{"formula": "MoF6 on clean TiN(100)", "case": "associative (non-dissociative) adsorption at 0.86 nm⁻²", "xc": "rev-vdW-DF2", "shortest adsorbate–surface F–Ti distance [angstrom]": 2.01}